intermetallic SrAu2Cu [No. 166] was studied in PBEsol+D3(BJ), where its electronic density of states near the Fermi level (within about 0.2 eV) equals 0.281 states/eV per atom and its ⟨vF⟩ equals 7.839 10⁵ m/s.
Within DFT (PBEsol), the (100) surface of Ge2C [No. 119] (slab thickness = 7.0 Å) is found to have an electronic density of states near the Fermi level (within about 0.2 eV) of 0.162 states/eV per atom.
The (11-20) surface of intermetallic Co2AgAl [No. 187] (slab thickness = 4.0 Å) was studied in DFT (r2SCAN), where its electronic density of states near the Fermi level (within about 0.2 eV) equals 0.471 states/eV per atom and its max. atomic spin moment ms equals 1.915 Bohr magnetons.
Within HISS, the (100) surface of intermetallic Ag2In [No. 62] (slab thickness = 11.9 Å) (remark: doubtful) is found to have an electronic density of states near the Fermi level (within about 0.2 eV) of 0.307 states/eV per atom.
Within DFT (PBEsol), the (001) surface of intermetallic Zr2Zn3 [No. 63] (slab thickness = 8.4 Å) is found to have an electronic density of states near the Fermi level (within about 0.2 eV) of 1.137 states/eV per atom.
The (010) surface of yttrium gold germanide Y3Au2Ge4 [No. 12] (slab thickness = 8.7 Å) was studied in DFT-LDA, where its electronic density of states near the Fermi level (within about 0.2 eV) equals 0.403 states/eV per atom.
Within DFT (r2SCAN), the (10-10) surface of magnesium iridium germanide MgIrGe [No. 189] (slab thickness = 22.8 Å) is found to have an electronic density of states near the Fermi level (within about 0.2 eV) of 0.398 states/eV per atom.
The (010) surface of Fe5Ni [C2/m] (3.6 Å film) was studied in PBEsol+SOC (remark: not the ground state), where its electronic density of states near the Fermi level (within about 0.2 eV) equals 1.088 states/eV per atom, its max. atomic spin moment ms equals 2.791 Bohr magnetons and its maximum absolute m_orb over all atomic sites equals 0.069 Bohr magnetons.